Calculated properties

Crystal, Space group, System, Theory, Remark, Substitution energy [eV]
ordered InSe₀.₅S₀.₅, Pm, "substitutional As on the S site (As_S) (site 2 of 2), site fraction 1/8", PET-OMat-S+D3(BJ) (machine-learned potential), -, 1.59
CoNi₃Si₈, Pm3̄m, "substitutional Al on the Si site (Al_Si), site fraction 1/16", PBE, -, -0.54
C₆Si₅Sn, P3m1, "substitutional N on the C site (N_C) (site 2 of 6), site fraction 1/24", PBE, doubtful: it includes the strain energy of another functional's geometry, -0.29
C₂MoSi, P4̄m2, "substitutional Sb on the Mo site (Sb_Mo), site fraction 1/8", PBEsol, doubtful: it includes the strain energy of another functional's geometry, 0.86
C₂Hf₃N₂Ta, R3̄m, "substitutional Ti on the Hf site (Ti_Hf) (next to 6 N), site fraction 1/12", PBEsol, doubtful: it includes the strain energy of another functional's geometry, 0.19
GeSSe, P3m1, "substitutional Sb on the Ge site (Sb_Ge), site fraction 1/9", r2SCAN+D3(BJ), -, 0.18
Al₃CuRu, I4mm, "substitutional Pb on the Al site (Pb_Al) (next to 2 Al, 4 Cu and 4 Ru), site fraction 1/15", PBEsol, doubtful: it includes the strain energy of another functional's geometry, 2.58
ordered Hf₀.₂Ti₀.₈Se₂, P3̄m1, "substitutional Sb on the Ti site (Sb_Ti) (site 2 of 2), site fraction 1/12", PBE+D3(BJ), -, 3.31
SZn, Cm, "substitutional P on the S site (P_S) (site 4 of 5), site fraction 1/15", r2SCAN+SOC, doubtful: it includes the strain energy of another functional's geometry, 2.65
S₂Se₄Sn₃, P3m1, "substitutional Bi on the Sn site (Bi_Sn) (site 2 of 3), site fraction 1/12", PBE+D3(BJ), -, 0.98
Nb2MoN3, P-6m2, "S substituting for N (next to 3 Mo and 3 Nb), 1 in 12", PBEsol, -, 2.03
MgHgS2, R3m, "As substituting for S (next to 1 Hg and 3 Mg), 1 in 14", r2SCAN, doubtful: it includes the strain energy of another functional's geometry, 3.01
ordered Hf₀.₅Zr₀.₅S₁.₅Te₀.₅, P3m1, "substitutional Nb on the Hf site (Nb_Hf), site fraction 1/4", PET-OMAD-S (machine-learned potential), doubtful: it includes the strain energy of another functional's geometry, 2.22
CsCdBr3, P63/mmc, "Sb substituting for Cd, 1 in 6", PBE+D3(BJ), doubtful: it includes the strain energy of another functional's geometry, 2.64
B2 MnZn, -, "substitutional Ga on the Zn site (Ga_Zn), site fraction 1/16", MACE-MPA-0 (machine-learned potential), -, -0.39
ordered In₀.₂₅Ga₀.₇₅P, R3m, "substitutional Hg on the Ga site (Hg_Ga) (site 3 of 3), +3% (0001) biaxial strain ({111} of the parent cubic lattice), 1 out of 12 replaced", vdW-DF-C09, doubtful: it includes the strain energy of another functional's geometry, 1.59